transition-state theory on optB88-vdW//r²SCAN+rVV10 run on bare W(110), H2 adsorbed, 1.13 nm² cell, gas at 10 Pa (remark: not checked against measurements; the adsorbed molecule has a nearly broken bond) finished: log10(equilibrium coverage) of the molecularly adsorbed species at 250 °C, as a fraction of sites and with reactions neglected = -6.6
r²SCAN+rVV10//rev-vdW-DF2 run on SiCl3N(CH3)2* → SiCl2N(CH3)2* + Cl* on the Si-terminated NiSi2(111) surface (remark: not checked against measurements) finished: surface reaction energy ΔE, each adsorbate in its own cell = -0.94 eV
r²SCAN+rVV10 run on Ru(acac)3 adsorbed on Ru(0001), with a quarter layer of O in hcp hollows (2×2), associative (non-dissociative) adsorption at 0.57 nm⁻² (remark: partly dissociated, with a bond stretched by over 18%) finished: substrate deformation energy E_def,sub = 0.23 eV, adsorbate strain energy (distortion/interaction analysis) = 3.05 eV, adsorbate-surface interaction energy relative to the deformed fragments = -5.73 eV, adsorption energy contribution from nonlocal vdW correlation = -1.74 eV
ωB97X-D3(BJ) run on gaseous Rh(MeCp)(CO)⁺, doublet, cation of: carbonyl(methylcyclopentadienyl)rhodium finished: q_Hirshfeld(Rh) = 0.46 e, total Hirshfeld charge of the CH₃C₅H₄ fragment = 0.42 e, CO ligand charge (Hirshfeld) = 0.11 e, Hirshfeld Nα − Nβ for the Rh atom = 0.66, Hirshfeld-partitioned spin population of the methylcyclopentadienide ligand = 0.28, Hirshfeld fragment spin population ρ_spin of the carbonyl ligand = 0.06
r²SCAN+rVV10 run on vacuum-separated ZrO2 (111) slab containing 5 cation layers and constructed from the monoclinic structure (space group P21/c), with 4 adsorbed H2O per face in a 49 Å² surface unit cell (remark: not checked against measurements) finished: cation layer 1–2 spacing (surface layer = 1, avg. of both sides) = 2.846 Å, cation layer 2–3 spacing (surface layer = 1, avg. of both sides) = 2.845 Å
HSE06 on r²SCAN+rVV10 geometries run on freestanding HfO2 membrane with (100) faces and 6 cation layers, derived from the polar oIII polymorph (Pca2_1), polar c axis, +1.5% in-plane biaxial strain, unpassivated (remark: not checked against measurements; it may have no barrier to the lower form; only metastable; the k-mesh can miss a band edge) finished: IP (average of both sides) = 8.22 eV, mean of the top- and bottom-surface EAs = 2.88 eV, calculated band gap (counting any surface states) = 5.3 eV
rev-vdW-DF2 run on intermetallic Al3Ta (1 1 2) surface (space group #139), axes: 3.8 × 3.8 × 8.6 Å (remark: not checked against measurements) finished: electron work function = 4.5 eV [experimental value: Al3Ta (phase not stated): work function = 3 eV (1500 K, approximate)]
PBE0-D3(BJ)//ωB97X-D3(BJ) run on gas-phase dissociation Sb(SiMe3)3 → Sb(SiMe3)2 + SiMe3 (remark: not checked against measurements) finished: bond cleavage energy at 0 K = 2.73 eV
ωB97X-D3(BJ) run on gaseous Li(O2CH)⁺, doublet, rearranged, cation of: (formato)lithium finished: zero point energy (ZPE) = 0.588 eV, min. harmonic vib. freq. = 92 cm^-1, largest harmonic wavenumber = 2979 cm^-1
rev-vdW-DF2 run on reaction Sc(cyclo[CCHCHCHCH])(Cp)* → Sc(Cp)* + cyclo[CCHCHCHCH]* on Al/Sc-terminated Al3Sc(111) (remark: this method puts whole depositions too far uphill) finished: surface reaction energy ΔE, each adsorbate in its own cell = 0.46 eV
rev-vdW-DF2//r²SCAN+rVV10 run on otherwise H-covered Si(001)-2×1, with its top three layers of Ge, reaction Cl* + H* → HCl(g) (recombinative desorption) at neighbouring atoms of two dimers in one row (Ge-Cl and Ge-H), in-plane supercell area 2.36 nm² (remark: not checked against measurements) finished: overall reaction energy, products separated = 1.93 eV, ΔE(ads. products), pre-desorption reaction energy = 1.60 eV, desorption energy E_des (gaseous product) = 0.33 eV
r²SCAN on HSE06 geometries run on zinc oxide ZnO, Se replacing O (Se_O), charge +1, spin 1/2, about C1 symmetry, nucleus: Zn with 3 O at 1.92 to 1.93 Å and 1 Se at 2.49 Å, 2.49 Å from the atom with the most spin finished: ⁶⁷Zn quadrupolar coupling constant CQ = 39.6 MHz, ∫(ρ↑ − ρ↓) dV over the atom's Voronoi cell = 0.039 electrons